First-principles data

BiInSe3, sheet, +3.6% uniaxial strain in its plane, at right angles to a shortest lattice vector by PBEsol → electron affinity (EA) 4.95 eV
hafnium disulphide, two-dimensional (2D) nanosheet by HSEsol → electron affinity (EA) 4.94 eV
Bi2Te2S, two-dimensional (2D) nanosheet, +3.6% uniaxial strain along a shortest lattice vector, other dimensions held by HSE06 → electron affinity (EA) 4.77 eV
In6Se5S, two-dimensional (2D) nanosheet, -1% uniaxial strain along a shortest lattice vector by r2SCAN → electron affinity (EA) 4.27 eV
W2S3Se, two-dimensional (2D) nanosheet, +4% biaxial strain in its plane by LDA (remark: doubtful) → electron affinity (EA) 4.62 eV
Ge2NBr, two-dimensional (2D) nanosheet by HSE06@PBE → electron affinity (EA) 3.92 eV
Sb, sheet by HSE06@PBE → electron affinity (EA) 3.38 eV
Zn2PBr, two-dimensional (2D) nanosheet, +1.5% uniaxial strain along a shortest lattice vector by HSE06@PBE (remark: doubtful) → electron affinity (EA) 3.63 eV
antimony triiodide, two-dimensional (2D) nanosheet by PW91 → electron affinity (EA) 3.88 eV
Sb3GaSe4Te2, two-dimensional (2D) nanosheet, +6% biaxial strain in its plane by WC (remark: doubtful) → electron affinity (EA) 4.74 eV
WSeS, sheet, +0.75% uniaxial strain along a shortest lattice vector by LAK (remark: doubtful) → electron affinity (EA) 3.59 eV
In2SeS, sheet, +1.5% biaxial strain in its plane by optB88-vdW (remark: doubtful) → electron affinity (EA) 4.84 eV
tin platinum selenide SnPtSe4, two-dimensional (2D) nanosheet, on the lattice of SnPtS4 by LDA → electron affinity (EA) 4.84 eV
GeBi2Te4, two-dimensional (2D) nanosheet, -0.5% uniaxial strain in its plane, at right angles to a shortest lattice vector by revPBE (remark: doubtful) → electron affinity (EA) 4.22 eV
tungsten molybdenum sulfide WMoS4, two-dimensional (2D) nanosheet, +1% biaxial strain in its plane by PBE0@PBE → electron affinity (EA) 3.65 eV
ZrHfO3Te, two-dimensional (2D) nanosheet, -1% uniaxial strain along a shortest lattice vector by MS2 (remark: doubtful) → electron affinity (EA) 4.08 eV
In5SbSe9, two-dimensional (2D) nanosheet by HSE06@PBE (remark: doubtful) → electron affinity (EA) 4.94 eV
Ga2SeS, sheet by PBE+D3 (remark: doubtful) → electron affinity (EA) 3.99 eV
germanium monoselenide, two-dimensional (2D) nanosheet, -1.5% biaxial strain in its plane by PBEsol → electron affinity (EA) 3.42 eV
tungsten molybdenum telluride WMoTe4, two-dimensional (2D) nanosheet by RPBE → electron affinity (EA) 3.67 eV
HfSn3S8, sheet, +2% biaxial strain in its plane by LDA → electron affinity (EA) 6.12 eV
Ti2SSe3, sheet, on the lattice of Sn2SSe3 by r²SCAN+rVV10 → electron affinity (EA) 5.37 eV
Zr2TiS4Se2, two-dimensional (2D) nanosheet by r2SCAN → electron affinity (EA) 5.47 eV
Sb2STe2, sheet, +2.25% biaxial strain in its plane by LAK (remark: doubtful: the k-points may have missed a band edge, or a crossing of bands) → electron affinity (EA) 5.28 eV
tin hafnium sulfide SnHfS4, two-dimensional (2D) nanosheet, on the lattice of SnPtS4 by PBEsol → electron affinity (EA) 6.17 eV
magnesium tin oxide MgSn5O6, two-dimensional (2D) nanosheet by HSE06@PBE (remark: doubtful) → electron affinity (EA) 2.10 eV
indium gallium sulfide InGaS2, two-dimensional (2D) nanosheet, on the lattice of InGaSe2 by PBE (remark: doubtful) → electron affinity (EA) 5.21 eV
calcium iodide, two-dimensional (2D) nanosheet by HSE06 → electron affinity (EA) 2.36 eV
HfSe2, sheet by PW91 → electron affinity (EA) 4.99 eV
Mn2AsPS6, sheet, +3% biaxial strain in its plane by r2SCAN (remark: doubtful) → electron affinity (EA) 5.73 eV
CdGeSe2, two-dimensional (2D) nanosheet by HSE06 (remark: doubtful) → electron affinity (EA) 5.59 eV
AsSbSe2Te, two-dimensional (2D) nanosheet by HSE06 (remark: doubtful) → electron affinity (EA) 4.74 eV